DFT results

formation of 2 N* from surface-bound N₂ on the (111) facet of Ir with NH already adsorbed at an areal density of 7.8 nm⁻², 1.03 nm² cell by RPBE//rev-vdW-DF2 (remark: not checked against measurements; the layer rearranges into a higher form than its reference, and a lower one may exist) => reaction energy for separately adsorbed reactants and products 1.99 eV
amorphous Si3N4 with 4.3 F and 4.3 NH per nm², reaction RuO4 → RuO3* + O* (with further changes of bonds, opening one of the surface's Si-N bonds), 1.16 nm² cell by rev-vdW-DF2//r²SCAN+rVV10 (remark: not checked against measurements; its edge-sharing tetrahedra may be unusually reactive; one patch of a glass that a learned potential made; the slab has a lower form) => reaction energy with the products still adsorbed, referenced to the separated reactants -1.04 eV
bare Ru(0001), reaction Ru(chd)(CO)3 → Ru(chd)(CO)2* + CO* (Ru(chd)(CO)3 = tricarbonyl(1,3-cyclohexadiene)ruthenium) at a full inhibitor layer of bis(dimethylamino)dimethylsilane (bound by SiMe2(NMe2)2 → SiC6H17N2* + ½ H2; 1.9 per nm²), less one molecule per cell,, 1.57 nm² cell by rev-vdW-DF2//r²SCAN+rVV10 (remark: not checked against measurements) => reaction energy with the products still adsorbed, referenced to the separated reactants -3.40 eV
methyl-terminated amorphous SiO₂ with residual OH (2.8 Si-CH₃ and 1.4 OH per nm²), a model of SiOCH, reaction Mo(PhEt)2 → Mo(PhEt)* + PhEt (Mo(PhEt)2 = bis(ethylbenzene)molybdenum), 1.45 nm² cell by ωB97M-V//r²SCAN+rVV10 (remark: not checked against measurements; one patch of a glass that a learned potential made; the slab may have a lower form) => reaction energy with the products still adsorbed, referenced to the separated reactants 1.36 eV, ΔE, separated reactants → separated products 2.18 eV, ΔE_des (gaseous product) 0.82 eV
amorphous organosilicate dielectric (SiCOH) containing one -CH3 group per silicon atom (simulated as Si₂₂C₂₂O₃₃H₆₆), reaction Si-CH3 + H2O → Si-OH + CH4 of one molecule with one Si-CH3 bond, at one 1.85 Å bond picked for a low transition state, with the attacked Si bonded to 2 O and 2 C, and the leaving C to 3 H and 1 Si at angles of 111°, 111° and 113° to the bond by rev-vdW-DF2 on r²SCAN+rVV10 geometries (remark: the same calculation in r2SCAN+rVV10 missed its lab check on reaction energies; the glass is a bond-switching model) => energy of reaction (referenced to the free gas and pristine glass, with the byproduct desorbed to the gas phase, negative when favorable) -1.08 eV
reaction Ta(Cp)* → Ta(cyclo[CCHCHCHCH])* + H* on N-terminated ε-TaN(10-11) by optB88-vdW//rev-vdW-DF2 (remark: this method puts whole depositions too far uphill) => reaction energy for separately adsorbed reactants and products -0.40 eV
amorphous Al₂O₃ with 7.2 OH/nm², reaction Mo(cht)(CO)3 → Mo(cht)(CO)2* + CO (Mo(cht)(CO)3 = tricarbonyl(cycloheptatriene)molybdenum) at a full inhibitor layer of bis(dimethylamino)dimethylsilane (bound by SiMe2(NMe2)2 + H* → SiC4H12N* + C2H7N; 1.8 per nm²), 1.11 nm² cell by r²SCAN+rVV10 (remark: not checked against measurements; one patch of a glass that a learned potential made; the slab has a lower form) => ΔE, separated reactants → separated products 1.78 eV
CHCHCHCHCHCHCC* → CHCHCHCC* + CHCHCH* on Cu(111) by rev-vdW-DF2 (remark: not checked against measurements) => reaction energy for separately adsorbed reactants and products 1.23 eV